Q: What does PET-OMAD-S (machine-learned potential) give for monoclinic SrCa2PbTeSe3 (Pm, no. 6)?
A: The mean atomic volume is 28.8 Å³/atom.

Task: estimate the r2SCAN meta-GGA result for L12 Pd3Ag (-0.75% biaxial strain in the (001) plane) (remark: doubtful).
Answer: average Fermi velocity 3.112 10⁵ m/s

Q: What does DFT (PBEsol) give for monoclinic MgGeAs2O8 (C2/m, no. 12)?
A: The max. Γ phonon freq. (computed cell) is 933.6 cm⁻¹.

Q: What does PET-MAD-S 1.6 (machine-learned potential) give for trigonal SiGe4C (P3m1, no. 156) (remark: without LO-TO splitting)?
A: The top zone-centre optical mode is 635 cm⁻¹.

Q: What does r2SCAN meta-GGA give for monoclinic CdMgSSe (Cm, no. 8) (remark: without LO-TO splitting)?
A: The top zone-centre optical mode is 324 cm⁻¹.

Q: What does mBJ give for monoclinic Cd2HgZnS3Se (Pm, no. 6)?
A: The electron effective mass is 0.21 m_0.

Task: estimate the r2SCAN meta-GGA result for tetragonal La2FeAlO6 (I4/m, no. 87) (-1.5% biaxial strain in the (001) plane) (remark: not the ground state).
Answer: mean atomic volume 11.3 Å³/atom

Q: What does DFT-LDA give for tetragonal Na2CdSnTe4 (I-4, no. 82) (remark: doubtful: it includes the strain energy of another functional's geometry)?
A: The formation enthalpy is -0.43 eV per atom.

Q: What does AM05 give for Mn2RhIn (F-43m) (remark: not the ground state)?
A: The magnetic moment is 1.87 Bohr magnetons per atom.

Q: What does HSE06 hybrid DFT give for Ca3P2O8 (C2/m)?
A: The theoretical band gap Eg is 7.48 eV.

Q: What does r2SCAN meta-GGA give for monoclinic BaCa2Pb3S6 (C2/m, no. 12)?
A: The electron effective mass is 0.33 m_0.

Task: estimate the HSE06 hybrid DFT result for orthorhombic Cu2SiS3 (Imm2, no. 44) (-2.25% biaxial strain in the (010) plane).
Answer: longest Si–neighbour distance in the first coordination sphere 2.231 Å and strain component in the direction normal to (010) 1.672 %

Task: estimate the LDA+SOC result for CoSn2 (I4/mcm) (+2.4% uniaxial strain along [100]).
Answer: density of electronic states g(E) within roughly 0.2 eV on either side of the Fermi level 0.507 states/eV per atom

Q: What does r2SCAN meta-GGA give for triclinic Ta5NbAs2P4 (P1, no. 1)?
A: The mean atomic volume is 16.3 Å³/atom.

Task: estimate the HSE06 hybrid DFT result for tetragonal ScTiInAl (I4/mmm, no. 139).
Answer: lowest Γ-point phonon frequency excluding acoustic modes (imaginary reported as negative) 110.5 cm⁻¹

Task: estimate the SCAN result for Ta2NbRu (P4/mmm) (-2.25% biaxial strain in the (100) plane, other dimensions held).
Answer: density of electronic states g(E) within roughly 0.2 eV on either side of the Fermi level 0.462 states/eV per atom, average Fermi velocity 6.120 10⁵ m/s, E_strained − E_unstrained 29.21 meV per atom and mean in-plane stress (negative in compression) -13.22 GPa

Task: estimate the GLLB-SC result for trigonal CaMg2P2 (P-3m1, no. 164).
Answer: theoretical band gap Eg 2.89 eV

Task: estimate the HSE06 hybrid DFT result for full-Heusler MnCo2Ge (at 7.5 GPa) (remark: without LO-TO splitting).
Answer: top zone-centre optical mode 299 cm⁻¹

Task: estimate the r2SCAN+SOC result for hexagonal YAu4Sn (P6/mmm, no. 191).
Answer: theoretical band gap Eg 0.00 eV

Q: What does r2SCAN+D3(BJ) give for MgZn5O6 (P3m1)?
A: The mean electronic dielectric constant ε∞ is 4.003 and the isotropically averaged refractive index n(λ → ∞) is 2.001.

Q: What does r2SCAN meta-GGA give for tetragonal BaWO4 (+3% biaxial strain in the (001) plane, other dimensions held)?
A: The E_strained − E_unstrained is 13.15 meV per atom and the mean in-plane stress (negative in compression) is 3.816 GPa.

Task: estimate the DFT (PBEsol) result for trigonal W2Nb2CN (P3m1, no. 156) (remark: without LO-TO splitting).
Answer: top zone-centre optical mode 659 cm⁻¹

Q: What does HSE06 hybrid DFT give for α-PbO2-type GeO2 (+1.8% shear strain between [001] and [010])?
A: The theoretical band gap Eg is 4.07 eV.
In the lab, unstrained GeO2 (rutile, P42/mnm) shows a band gap of 4.6 eV.

Q: What does DFT (PBEsol) give for BaSr2NiSi2O8 (P-3m1) (remark: doubtful)?
A: The electron effective mass is 3.68 m_0.

Task: estimate the DFT (PBEsol) result for orthorhombic KBeN (Cmce, no. 64).
Answer: theoretical Eg^dir 1.612 eV

Q: What does HSE06 hybrid DFT give for monoclinic La6As3P (Cm, no. 8) (+0.5% uniaxial strain along [100])?
A: The mean atomic volume is 33.4 Å³/atom.

Task: estimate the PET-OMat-S (machine-learned potential) result for PtRhAl2 (I4/mmm).
Answer: bulk modulus B 188 GPa

Task: estimate the PET-MAD-S 1.6 (machine-learned potential) result for MgSc4Zr (P4/mmm).
Answer: mean atomic volume 24.4 Å³/atom

Task: estimate the SevenNet-0 (machine-learned potential) result for orthorhombic BaPd2Pt2Ag (Imm2, no. 44).
Answer: formation enthalpy -0.35 eV per atom

Task: estimate the DD-r2SCANH result for Mg2ZnSn3O6 (Fmm2).
Answer: theoretical band gap Eg 3.60 eV

Q: What does HSE06 hybrid DFT give for tetragonal BaPtSnGe2 (I4mm, no. 107)?
A: The formation enthalpy is -0.69 eV per atom.

Task: estimate the HSE06 hybrid DFT result for tetragonal GaAl4N5 (I4/m, no. 87).
Answer: theoretical band gap Eg 4.81 eV